Simulation summary

Zr4PtSi (space group P4/mcc), neutral Pt-on-Zr antisite, 24-atom cell, from the pure elements
functional: hybrid DFT (HSE06)
remark: doubtful: it includes the strain energy of another functional's geometry
formation energy: -0.55 eV

orthorhombic Ba₂GaAsP (space group #59), neutral As self-interstitial (Asᵢ), cell size N_atoms = 30
functional: DFT-PBEsol
largest shift of a host atom: 0.123 Å

tetragonal Au₂CuSnTe₄ (space group #121)
functional: DFT-PBEsol
lattice constant a: 6.147 Å
lattice constant c: 12.53 Å

trigonal YZr₃Al₈ (space group #156)
functional: TPSS
density of states within about 0.4 eV of the Fermi level: 0.420 states/eV per atom

orthorhombic LaBiTe (space group #62), (100) facet, t_film = 4.0 Å
functional: DFT-PBEsol
work function: 4.00 eV

orthorhombic CaCoGa₄ (space group #51), (001) facet, t_film = 20.3 Å
functional: hybrid DFT (HSE06)
density of states within about 0.2 eV of the Fermi level: 0.353 states/eV per atom

Sc4RhCu2Ga (space group R-3m)
functional: hybrid DFT (HSE06)
density of states within about 0.2 eV of the Fermi level: 0.487 states/eV per atom

TiTa2Nb3C3 (space group R3), Hf substituting for Ti, 1 in 4
functional: DFT-PBEsol
density of states within about 0.4 eV of the Fermi level: 0.563 states/eV per atom

HfV6Sn6 (space group P6/mmm), (10-11) surface, 12.4 Å film
functional: optPBE-vdW
remark: doubtful: it includes the strain energy of another functional's geometry
surface energy: 1.38 J/m²

tetragonal RuRhPt₂Al₄ (space group #99), (110) facet, t_film = 8.7 Å
functional: hybrid DFT (HSE06)
remark: doubtful: it includes the strain energy of another functional's geometry
surface energy: 1.64 J/m²

triclinic ordered Al₀.₅In₁.₅Se₅ (space group #1)
functional: HSE06+D3
energy of mixing from In2Se5 and Al2Se5 in the Cc structure: 6.822 meV/atom

tetragonal Sc₂TiSnN (space group #123), La atom occupying a Sc lattice site (LaSc), 1/12 substitution
functional: DFT (r2SCAN)
density of states within about 0.4 eV of the Fermi level: 0.800 states/eV per atom

monoclinic Rh₂CoSe₆ (space group #12)
functional: MACE-MPA-0 (machine-learned potential)
shear modulus (Hill average): 40.33 GPa
Young's modulus (Hill average): 106.4 GPa
Poisson's ratio (Hill average): 0.319
longitudinal speed of sound in a polycrystal: 4.604 km/s
transverse speed of sound in a polycrystal: 2.374 km/s
elastic Debye temperature: 296.3 K

tetragonal Zr₂AgIn (space group #123), (110) facet, t_film = 8.8 Å
functional: hybrid DFT (HSE06)
remark: doubtful
density of states within about 0.2 eV of the Fermi level: 0.924 states/eV per atom

orthorhombic Ti₅NbAl₆ (space group #71), (001) facet, t_film = 17.8 Å
functional: r²SCAN+SOC
remark: doubtful: it includes the strain energy of another functional's geometry
surface energy: 1.76 J/m²

hexagonal MnWN₂ (space group #194), Cr atom occupying a W lattice site (CrW), 1/8 substitution
functional: DFT (r2SCAN)
remark: doubtful
net spin moment of the cell: 25.2 μB